Computed values

Task: estimate the r2SCAN meta-GGA result for La₃PdSn₃Ge₂ in P6̄2m, #189.
Answer: formation energy per atom -0.80 eV atom⁻¹

Q: What does r2SCAN meta-GGA give for V13Ga3 in Amm2?
A: The formation energy per atom is -0.20 eV atom⁻¹.

Task: estimate the r2SCAN meta-GGA result for La₂AgCuO₂Se₂ in P4̄m2, #115.
Answer: formation energy per atom -2.19 eV atom⁻¹

Task: estimate the r2SCAN meta-GGA result for Zr₂TiNi₃PdAs₄ in Pm, #6.
Answer: formation energy per atom -0.82 eV atom⁻¹

Task: estimate the r2SCAN meta-GGA result for Ca₃MoN₃ in Cmcm, #63.
Answer: formation energy per atom -1.06 eV atom⁻¹

Task: estimate the r2SCAN meta-GGA result for Ca₂RhSnGe in C2/m, #12.
Answer: formation energy per atom -0.75 eV atom⁻¹

Q: What does r2SCAN meta-GGA give for MgMnGa in P2₁/m, #11?
A: The formation energy per atom is -0.16 eV atom⁻¹.

Q: What does r2SCAN meta-GGA give for SrNiZn₃ in Pm3̄m, #221?
A: The formation energy per atom is -0.20 eV atom⁻¹.

Task: estimate the r²SCAN+U result for K2NaPuBr6 in P21/c.
Answer: formation energy per atom -1.98 eV atom⁻¹

Q: What does r2SCAN meta-GGA give for Y3Cu2Ga3 in Cmcm?
A: The formation energy per atom is -0.61 eV atom⁻¹.

Task: estimate the r2SCAN meta-GGA result for Y2Cu2P3 in C2/m.
Answer: formation energy per atom -1.10 eV atom⁻¹

Task: estimate the r²SCAN+rVV10 result for C₄H₇N₂O₃PZn in P2₁2₁2₁, #19.
Answer: formation energy per atom -0.64 eV atom⁻¹

Task: estimate the r2SCAN meta-GGA result for La₂PdAu₃Sn₄ in P4̄m2, #115.
Answer: formation energy per atom -0.71 eV atom⁻¹

Q: What does r2SCAN meta-GGA give for Pt₂Ge₃ in R3̄c, #167?
A: The formation energy per atom is -0.31 eV atom⁻¹.

Q: What does r²SCAN+rVV10 give for C8H12Li2N2O13 in P21/m?
A: The formation energy per atom is -1.00 eV atom⁻¹.

Q: What does r2SCAN meta-GGA give for Nb₆GaAl in Pm3̄, #200?
A: The formation energy per atom is -0.23 eV atom⁻¹.